Calculated properties

According to HSE, C<sub>14</sub>H<sub>8</sub>N<sub>2</sub>O<sub>4</sub> in Pc has a computed E<sub>g</sub>^dir of 3.75 eV and a computed band gap with SOC of 3.75 eV.
At the HSE level, K<sub>2</sub>UB<sub>2</sub>O<sub>6</sub> in R-3m shows a computed E<sub>g</sub>^dir of 3.09 eV.
According to HSE, Ag<sub>2</sub>S in P2<sub>1</sub>2<sub>1</sub>2<sub>1</sub> has a computed E<sub>g</sub>^dir of 0.08 eV, a computed band gap with SOC of 0.07 eV and a computed lowest direct energy gap with spin–orbit effects of 0.07 eV. Experimentally, Ag2S (α, acanthite, P21/c) has a band gap of 0.9 eV (300 K, direct). Experimentally, Ag2S (α, monoclinic) has a band gap of 1.0 eV (298 K, approximate).
According to r2SCAN+U+rVV10, Sr2CuCl6 in P21/c has a computed E<sub>g</sub>^dir of 1.51 eV.